TlNbO2Cl2 [Amm2]
functional: r2SCAN+rVV10
density: 5.19 g/cm^3
energy above the convex hull of competing phases: 60 meV atom⁻¹
cohesive energy: 4.96 eV per atom

hexagonal Ca4Ta3NbN8 [P63/mmc]
functional: r²SCAN
shear modulus: 135 GPa
Young modulus: 336 GPa

ScSbSe3 [R3m], temperature: 600, bands: hse06, carriers: electrons, doping: 19
functional: strained cells' levels (r2SCAN, without spin-orbit coupling)
deformation potential constant E1 for electrons: 2.2 eV

hexagonal In4AsP3 [P63mc]
functional: HSE06
calculated Eg^dir: 1.21 eV

hexagonal HfRuP
functional: r²SCAN
electron-phonon resistivity at 300 K: 189.6 micro-ohm cm

monoclinic MnFe3Ga [P21/m]
functional: r²SCAN
ΔHf: -0.04 eV per atom

trigonal PtGa2V2Te7 [P3m1]
functional: r2SCAN+D4
atomic volume: 27.8 Å³/atom

monoclinic Na2In2Sb7As [P21/m], temperature: 600, bands: hse06, carriers: electrons, doping: 19
functional: phonons at Γ and the response to a field (r2SCAN)
low-frequency dielectric constant used as input to AMSET: 17.9
effective POP energy: 12 meV

cubic ZnGa6SiAs8 [F-43m]
functional: HSE06
calculated band gap: 0.66 eV

orthorhombic NaFePO4 [Pna21]
functional: r2SCAN+U, with HSE06's ε∞
highest Γ-point phonon frequency including LO–TO splitting: 1152 cm-1
dielectric factor 1/ε∞ − 1/ε0 in the Fröhlich coupling: 0.254

orthorhombic BeSiAs2 [Pmc21], carriers: holes
functional: a model fitted to full electron-phonon transport (PBEsol, on bands fitted to HSE06's, with spin-orbit coupling)
peak directionally averaged thermoelectric power factor for holes, predicted by a model fit to full matrix elements: 27 μW/(cm K²)

SnGeTe2 [R3m]
functional: strained cells' stresses (r2SCAN)
input longitudinal modulus for the AMSET calculation: 34 GPa